DFT results

When Hf1 Pd2 Zr3 (space group P4mm) is calculated with r2SCAN, harmonic, the frequency of the lowest-lying optic mode at the Brillouin-zone centre (r²SCAN, imaginary taken as negative) is 26 1/cm, the maximum Γ-point phonon frequency ω$_{max}$ (r²SCAN, no non-analytic term correction) is 224 1/cm, the ω$_{min}$ at cell-doubling q-points (r2SCAN, negative if imaginary) is 13 1/cm, the r2SCAN most negative phonon frequency (0 if no imaginary modes) is 0 1/cm, the maximum phonon wavenumber at the r2SCAN level is 224 1/cm and the mean vibrational frequency from the r²SCAN functional is 128 1/cm.
When Co3 Sb1 (space group Cmcm) is calculated with r2SCAN meta-GGA, the mass density is 8.77 g/cc, the E$_{hull}$ (compound itself excluded from the hull) is 132 meV atom⁻¹, the cohesive energy is 4.10 eV atom⁻¹ and the N(E$_F$) is 0.75 per eV per atom.